Computed values

tetragonal Rb4VS4 in P42/nmc, No. 137 was studied in r2SCAN+rVV10, where its DOS effective mass md* of the conduction band equals 8.2 m_0, its effective DOS Nc (T = 300 K) equals 5.9e+20 cm^-3, its spacing of the two lowest conduction bands in the spin channel of the CBM equals 0.00 eV, its separation between the spin-up and spin-down conduction band minima equals 0.74 eV, its hole effective mass mp* equals 9.6 m_0 and its hole density-of-states effective mass equals 4.2 m_0. monoclinic Eu(NH3)2Br2 in C2/m, No. 12 was studied in r2SCAN+rVV10, where its DOS effective mass md* of the conduction band equals 0.25 m_0, its effective DOS Nc (T = 300 K) equals 3.1e+18 cm^-3, its spacing of the two lowest conduction bands in the spin channel of the CBM equals 0.52 eV, its separation between the spin-up and spin-down conduction band minima equals 0.14 eV, its hole density-of-states effective mass equals 27 m_0 and its effective density of states in the valence band at room temperature equals 3.6e+21 cm^-3. Pb2Cu7(AsO4)6 in P-1 was studied in r2SCAN, where its DOS effective mass md* of the conduction band equals 3.8 m_0, its effective DOS Nc (T = 300 K) equals 1.9e+20 cm^-3, its spacing of the two lowest conduction bands in the spin channel of the CBM equals 0.04 eV, its separation between the spin-up and spin-down conduction band minima equals 0.10 eV, its hole effective mass mp* equals 16 m_0 and its hole density-of-states effective mass equals 8.3 m_0. trigonal Lu3SCl7 in P3m1, No. 156 was studied in r2SCAN+rVV10, where its DOS effective mass md* of the conduction band equals 2.2 m_0, its effective DOS Nc (T = 300 K) equals 8.2e+19 cm^-3, its energy distance from the lowest conduction band to the next equals 0.00 eV, its hole effective mass mp* equals 8.6 m_0, its hole density-of-states effective mass equals 12 m_0 and its effective density of states in the valence band at room temperature equals 1e+21 cm^-3. rhombohedral BaSi(BO3)2 in R-3, No. 148 was studied in r2SCAN, where its DOS effective mass md* of the conduction band equals 1.8 m_0, its effective DOS Nc (T = 300 K) equals 6.2e+19 cm^-3, its energy distance from the lowest conduction band to the next equals 0.15 eV, its hole effective mass mp* equals 3.6 m_0, its hole density-of-states effective mass equals 4.4 m_0 and its effective density of states in the valence band at room temperature equals 2.3e+20 cm^-3. Within r2SCAN+U+rVV10, K2TlVCl6 in P-1 is found to have a DOS effective mass md* of the conduction band of 5.7 m_0, an effective DOS Nc (T = 300 K) of 3.4e+20 cm^-3, a spacing of the two lowest conduction bands in the spin channel of the CBM of 1.17 eV, a hole effective mass mp* of 5.4 m_0, a hole density-of-states effective mass of 5.3 m_0 and an effective density of states in the valence band at room temperature of 3.1e+20 cm^-3. Within r2SCAN, K2MnH9 in P-62m is found to have a DOS effective mass md* of the conduction band of 7.4 m_0, an effective DOS Nc (T = 300 K) of 5.1e+20 cm^-3, an energy distance from the lowest conduction band to the next of 0.00 eV, a hole effective mass mp* of 6.3 m_0, a hole density-of-states effective mass of 5.7 m_0 and an effective density of states in the valence band at room temperature of 3.4e+20 cm^-3. triclinic C8H12O4 in P-1, No. 2 was studied in r2SCAN+rVV10, where its DOS effective mass md* of the conduction band equals 7.5 m_0, its effective DOS Nc (T = 300 K) equals 5.2e+20 cm^-3, its energy distance from the lowest conduction band to the next equals 0.01 eV, its hole effective mass mp* equals 13 m_0, its hole density-of-states effective mass equals 13 m_0 and its effective density of states in the valence band at room temperature equals 1.1e+21 cm^-3.